Simulation summary

Compound; Space group; Method; Incompressibility [GPa]
Zn8S5Se3; P3m1; PBEsol; 73
Ru3Pt; Pm-3m; PET-OMat-S (machine-learned potential); 284